Simulation summary

Compound, Space group, System, Functional, Remark, Result
beta-Ga2O3, C2/m, "As on Ga's site, charge +1, spin 1/2, on the Ga site with 4 O at a mean 1.84 Å, about Cs symmetry, nucleus: O with 1 As at 1.80 Å and 2 Ga at 1.96 Å, 1.8 Å from the atom with the most spin", PBEsol on HSE06 geometries, "this charge is never the stable one; the sign means little, as η is near 1", CQ(¹⁷O) 5.92 MHz
sapphire (alumina), -, "Mg dopant on an Al site neighboring a Ge dopant on an Al site, charge +1, spin 1/2, about C1 symmetry, nucleus: O with 4 Al at 1.87 to 2.03 Å, 2.56 Å from the atom with the most spin", DD-PBE0 on HSE06 geometries, "HSE06, which gave the structure, may spread the hole too far; the sign means little, as η is near 1", CQ(¹⁷O) -0.98 MHz
monoclinic hafnium oxide, -, "Zr dopant on a Hf site neighboring a Nb dopant on a Hf site, charge 0, spin 1/2, about C1 symmetry, nucleus: O with 1 Nb at 2.04 Å, 1 Zr at 2.04 Å and 1 Hf at 2.14 Å, 2.04 Å from the atom with the most spin", DD-PBE0 on HSE06 geometries, "the sign means little, as η is near 1", CQ(¹⁷O) -1.35 MHz
monoclinic zirconia, -, "H in an interstitial position neighboring a Nb dopant on a Zr site, charge -1, spin 1/2, about C1 symmetry, nucleus: O with 3 Zr at 2.09 to 2.25 Å, 1 H at 2.16 Å and 1 Nb at 2.18 Å, 2.18 Å from the atom with the most spin", r²SCAN on HSE06 geometries, -, CQ(¹⁷O) -1.38 MHz; Voronoi atomic spin population ρ 0.025 electrons